Simulation summary

clean W(110) surface, reaction C9H13O3Si* + H2O → SiPh(OMe)3 + OH* at a full inhibitor layer of trimethoxy(phenyl)silane (bound by SiPh(OMe)3 → SiC9H13O3* + ½ H2; 1.3 per nm²), 1.48 nm² cell, gas at 10 Pa by transition-state theory on optB88-vdW//r²SCAN+rVV10 (remark: r2SCAN+rVV10 missed its lab check on layers' densities and losses; a higher saddle may lie on the way; crowded by its periodic images; some of the layer's molecules broke further as it was packed) → log10(k_−1/s⁻¹) for the reverse step at 250 °C -0.4, log10 of the reaction probability at 250 °C -10.3
clean Co(0001) surface, reaction C4H7O* + H2O → butanal + OH* at a full inhibitor layer of butanal (bound by butanal → C4H7O* + ½ H2; 6.1 per nm²), 1.47 nm² cell, gas at 10 Pa by transition-state theory on optB88-vdW//r²SCAN+rVV10 (remark: r2SCAN+rVV10 missed its lab check on layers' densities and losses; a higher saddle may lie on the way) → log10(k_−1/s⁻¹) for the reverse step at 250 °C 9.6, log10 of the reaction probability at 250 °C -16.4
bare Ir(111), reaction MoO2Cl2 → MoO2Cl* + Cl* at a full inhibitor layer of butanethiol (bound by BuSH → C4H9S* + ½ H2; 5.7 per nm²), less one molecule per cell,, 1.59 nm² cell, gas at 10 Pa by transition-state theory on rev-vdW-DF2//r²SCAN+rVV10 (remark: not checked against measurements; from a constrained structure, not a true saddle; the top may be a constrained point on the way into the layer; with estimated vibrations) → log10(k_−1/s⁻¹) for the reverse step at 400 °C 3.2
clean Mo(110) surface, reaction Ru(acac)2(CO)2 → Ru(acac)(CO)2* + acac* (Ru(acac)2(CO)2 = bis(acetylacetonato)dicarbonylruthenium), 1.54 nm² cell, gas at 10 Pa by transition-state theory on rev-vdW-DF2//r²SCAN+rVV10 (remark: this method missed its lab check on sticking probabilities; a higher saddle may lie on the way; a lower path may exist; a structure isn't fully relaxed; an unconfirmed saddle; the saddle may be that of another motion; with estimated vibrations) → log10(k_−1/s⁻¹) for the reverse step at 250 °C 4.3, log10 of the reaction probability at 250 °C 0.0
bare NiAl(110) surface, reaction [C4H9S]* + Hf(NMe2)4 → NMe2* + [C4H9S]Hf(NMe2)3 (Hf(NMe2)4 = tetrakis(dimethylamido)hafnium) at a full inhibitor layer of butanethiol (bound by BuSH → C4H9S* + ½ H2; 6.5 per nm²), 0.92 nm² cell, gas at 10 Pa by transition-state theory on r²SCAN+rVV10 (remark: not checked against measurements; a higher saddle may lie on the way; a surface atom is drawn up, over an unknown barrier; an inhibitor lifts off the surface, over an unknown barrier; from a constrained structure, not a true saddle; includes a rearrangement of the surface; the products lie above the transition state; the top may be a constrained point on the way into the layer; with estimated vibrations) → log10(k_−1/s⁻¹) for the reverse step at 250 °C 11.7, log10 of the reaction probability at 250 °C -33.0
H-terminated Si(100)-(2×1), one H per surface dimer atom, reaction Si-H* + Ru(tmm)(CO)3 → Si-Ru(CO)3(tmm·H)* (Ru(tmm)(CO)3 = tricarbonyl(trimethylenemethane)ruthenium), 1.18 nm² cell, gas at 10 Pa by transition-state theory on ωB97M-V//r²SCAN+rVV10 (remark: r2SCAN+rVV10 missed its lab check on sticking probabilities; from a constrained structure, not a true saddle; with estimated vibrations) → log10(k_−1/s⁻¹) for the reverse step at 250 °C -14.3, log10 of the reaction probability at 250 °C -17.1
TiN(111) with NH adsorbed at full coverage in the would-be N positions of the next layer, reaction N-H* + MoOCl4 → N-MoOCl3* + HCl, 0.93 nm² cell, gas at 10 Pa by transition-state theory on r²SCAN+rVV10 (remark: this method missed its lab check on sticking probabilities; its electronic state is in doubt; the path was followed in a higher electronic state; the saddle may be that of another motion) → log10(k_−1/s⁻¹) for the reverse step at 250 °C 5.5, log10 of the reaction probability at 250 °C 0.0
(2×2) oxygen-covered Ru(0001) surface (¼ ML in threefold hcp sites), reaction Hf(NMe2)4 → C8H23HfN4* + H* (by C-H scission, on the surface's metal atoms; Hf(NMe2)4 = tetrakis(dimethylamido)hafnium) at a full inhibitor layer of aniline (bound by aniline → C6H6N* + ½ H2; 4.0 per nm²), 1.76 nm² cell, gas at 10 Pa by transition-state theory on r²SCAN+rVV10 (remark: not checked against measurements; a product has no bond to the surface, and might desorb; with estimated vibrations) → log10(k_−1/s⁻¹) for the reverse step at 250 °C 8.1
bare C54-TiSi2(001), reaction Hf(NMe2)4 → C8H23HfN4* + H* (by C-H scission; Hf(NMe2)4 = tetrakis(dimethylamido)hafnium) at a full inhibitor layer of butanethiol (bound by BuSH → C4H9S* + H*; 5.1 per nm²), 1.57 nm² cell, gas at 10 Pa by transition-state theory on rev-vdW-DF2//r²SCAN+rVV10 (remark: not checked against measurements; a higher saddle may lie on the way; a product has no bond to the surface, and might desorb; an unconfirmed saddle; the slab has a lower form; with estimated vibrations) → log10(k_−1/s⁻¹) for the reverse step at 250 °C -0.3
model native oxide of Mo: a-MoO₃, 4.1 OH nm⁻², reaction [C4H9O3P]H* + Ru(EtCp)2 → [C4H9O3P]Ru(EtCp)* + EtCpH (Ru(EtCp)2 = bis(ethylcyclopentadienyl)ruthenium) at a full inhibitor layer of butylphosphonic acid (bound by BuPO3H2 + OH* → PC4H10O3* + H2O; 3.4 per nm²), 1.46 nm² cell, gas at 10 Pa by transition-state theory on HSE06-D3(BJ)//r²SCAN+rVV10 (remark: not checked against measurements; a structure isn't fully relaxed; its electronic state is in doubt; may be too low, as electrons probably enter the slab's coarsely sampled conduction band; one patch of a glass that a learned potential made; with estimated vibrations) → log10(k_−1/s⁻¹) for the reverse step at 250 °C 1.5, Arrhenius-form activation energy for release of the gaseous product from the surface at 250 °C 1.80 eV, common logarithm of k_des in s⁻¹ for the volatile product at 250 °C 1.0
wurtzite CoO(0001) with 5.7 bridging OH per nm² (a model of cobalt's native oxide), carrying the product of Ru(dmbd)(CO)3 → Ru(dmbd)(CO)2* + CO, reaction Ru(dmbd)(CO)2* + H2 → Ru(dmbd)(CO)2(H2) (which leaves the surface), 1.40 nm² cell, gas at 10 Pa by transition-state theory on rev-vdW-DF2//r²SCAN+rVV10 (remark: not checked against measurements; other bonds change too; this method nearly closes the oxide's gap) → log10(k_−1/s⁻¹) for the reverse step at 250 °C 7.2
disordered RuO₂/Ru(0001) with 3.8 OH nm⁻², a stand-in for ruthenium's native oxide, reaction C3H9OSi* + H2 → C3H10OSi + H* at a full inhibitor layer of (dimethylamino)trimethylsilane (bound by SiMe3(NMe2) + H* → SiC3H9* + C2H7N; 2.5 per nm²), 1.57 nm² cell, gas at 10 Pa by transition-state theory on optB88-vdW//r²SCAN+rVV10 (remark: r2SCAN+rVV10 missed its lab check on layers' densities and losses; an unconfirmed saddle; its electronic state is in doubt; one patch of a glass that a learned potential made; the saddle covers only part of the step; the top comes before the co-reactant splits; with estimated vibrations) → log10(k_−1/s⁻¹) for the reverse step at 250 °C 6.2, log10 of the reaction probability at 250 °C -6.2
hexagonal La₂O₃(0001) surface with a hydroxyl density of 10.0 OH/nm², reaction MoCl5 → MoCl4* + Cl* at a full inhibitor layer of aniline (bound by aniline + OH* → C6H6N* + H2O; 3.3 per nm²), less one molecule per cell,, 1.20 nm² cell, gas at 10 Pa by transition-state theory on optB88-vdW//r²SCAN+rVV10 (remark: not checked against measurements; a product has no bond to the surface, and might desorb; a surface atom is drawn up, over an unknown barrier; from a constrained structure, not a true saddle; other bonds change too; the slab has a lower form; the surface has many forms, and lower ones may exist; with estimated vibrations) → log10(k_−1/s⁻¹) for the reverse step at 400 °C 6.8
non-crystalline Al₂O₃ with 7.2 surface OH groups per square nanometer, reaction O-[C4H12NSi]* + WCl5 → O-WCl4* + [C4H12NSi]Cl at a full inhibitor layer of bis(dimethylamino)dimethylsilane (bound by SiMe2(NMe2)2 + H* → SiC4H12N* + C2H7N; 1.8 per nm²), 1.11 nm² cell, gas at 10 Pa by transition-state theory on r²SCAN+rVV10 (remark: not checked against measurements; from a constrained structure, not a true saddle; one patch of a glass that a learned potential made; the slab has a lower form; the true top may be higher; with estimated vibrations) → log10(k_−1/s⁻¹) for the reverse step at 400 °C 7.9, log10 of the reaction probability at 400 °C -1.6
amorphous SiO2 with 4.1 OH per nm², reaction [C8H17O3P]H* + Hf(NMe2)4 → [C8H17O3P]Hf(NMe2)3* + HNMe2 (Hf(NMe2)4 = tetrakis(dimethylamido)hafnium) at a full inhibitor layer of octylphosphonic acid (bound by OctPO3H2 + OH* → PC8H18O3* + H2O; 4.1 per nm²), 1.45 nm² cell, gas at 10 Pa by transition-state theory on optB88-vdW//r²SCAN+rVV10 (remark: not checked against measurements; a product has no bond to the surface, and might desorb; one patch of a glass that a learned potential made; the slab has a lower form; with estimated vibrations) → log10(k_−1/s⁻¹) for the reverse step at 250 °C 12.3
non-crystalline HfO₂ with 6.7 surface OH groups per square nanometer, reaction [C4H9S]* + LaCp3 → C5H5* + [C4H9S]La(C5H5)2* (LaCp3 = tris(cyclopentadienyl)lanthanum) at a full inhibitor layer of butanethiol (bound by BuSH + OH* → C4H9S* + H2O; 3.3 per nm²), 1.19 nm² cell, gas at 10 Pa by transition-state theory on HSE06-D3(BJ)//r²SCAN+rVV10 (remark: not checked against measurements; an unconfirmed saddle; in the adsorbed product the ligand only bridges to the surface; one patch of a glass that a learned potential made; with estimated vibrations) → log10(k_−1/s⁻¹) for the reverse step at 250 °C 7.9
clean Cu(100) surface, reaction Hf(NMe2)4 → C8H23HfN4* + H* (by C-H scission; Hf(NMe2)4 = tetrakis(dimethylamido)hafnium) at a full inhibitor layer of aniline (bound by aniline → C6H6N* + ½ H2; 3.9 per nm²), less one molecule per cell,, 1.01 nm² cell, gas at 10 Pa by transition-state theory on r²SCAN+rVV10 (remark: not checked against measurements; a product has no bond to the surface, and might desorb; from a constrained structure, not a true saddle; the inhibitors move aside, over an unknown barrier; with estimated vibrations) → log10(k_−1/s⁻¹) for the reverse step at 250 °C 11.5
amorphous TiO2 with 4.1 OH per nm², carrying the product of O-H* + Ru(PhEt)(Et-chd) → O-Ru(PhEt)(Et-chd·H)*, reaction Ru(PhEt)(Et-chd·H)* + H2 → RuH(PhEt)(Et-chd·H)* + H* (with that H on an atom that held the fragment), 1.46 nm² cell, gas at 10 Pa by transition-state theory on optB88-vdW//r²SCAN+rVV10 (remark: not checked against measurements; a lower path may exist; a product has no bond to the surface, and might desorb; one patch of a glass that a learned potential made; other bonds change too; the precursor's own reaction is doubtful; with estimated vibrations) → log10(k_−1/s⁻¹) for the reverse step at 250 °C 2.7
(0001) facet of wurtzite-type ZnO bearing 5.6 bridging hydroxyl (OH) groups per square nanometer, reaction O-H* + Hf(NEtMe)4 → O-Hf(NEtMe)3* + HNEtMe (Hf(NEtMe)4 = tetrakis(ethylmethylamido)hafnium), 1.08 nm² cell, gas at 10 Pa by transition-state theory on optB88-vdW//r²SCAN+rVV10 (remark: r2SCAN+rVV10 missed its lab check on sticking probabilities; crowded by its periodic images; other bonds change too; the polar slab has an unscreened field; with estimated vibrations) → log10(k_−1/s⁻¹) for the reverse step at 250 °C 6.0, log10 of the reaction probability at 250 °C 0.0
4H-SiC(0001), with one OH on each top Si atom, reaction Mo(PhEt)2 → Mo(PhEt)* + PhEt (Mo(PhEt)2 = bis(ethylbenzene)molybdenum), 0.98 nm² cell, gas at 10 Pa by transition-state theory on optB88-vdW//r²SCAN+rVV10 (remark: r2SCAN+rVV10 missed its lab check on sticking probabilities; a lower path may exist; crowded by its periodic images; on the hexagonally stacked one of this polytype's two terraces; the path was followed in a higher electronic state; the saddle covers only part of the step; the saddle may be that of another motion) → log10(k_−1/s⁻¹) for the reverse step at 250 °C 3.3, log10 of the reaction probability at 250 °C -16.1
hydroxylated monoclinic ZrO2(-111), with 4.5 bridging OH per nm², reaction Mo(cht)(CO)3 → Mo(cht)(CO)2* + CO (Mo(cht)(CO)3 = tricarbonyl(cycloheptatriene)molybdenum), 1.33 nm² cell, gas at 10 Pa by transition-state theory on rev-vdW-DF2//r²SCAN+rVV10 (remark: this method missed its lab check on sticking probabilities; a lower, reacted state exists; the saddle may be that of another motion; with estimated vibrations) → log10(k_−1/s⁻¹) for the reverse step at 250 °C 2.5, log10 of the reaction probability at 250 °C -17.2
AlN(0001), with NH2 on three in four of the top Al atoms and NH3 on the rest, carrying the product of N-H* + MoO2(acac)2 → N-MoO(OH)(acac)2*, reaction MoO(OH)(acac)2* + H2 → MoHO(OH)(acac)* + Hacac, 1.00 nm² cell, gas at 10 Pa by transition-state theory on rev-vdW-DF2//r²SCAN+rVV10 (remark: not checked against measurements; an unconfirmed saddle; the polar slab has an unscreened field; the precursor's own reaction is doubtful; the saddle covers only part of the step; with estimated vibrations) → log10(k_−1/s⁻¹) for the reverse step at 250 °C 5.6, log10 of the reaction probability at 250 °C -10.5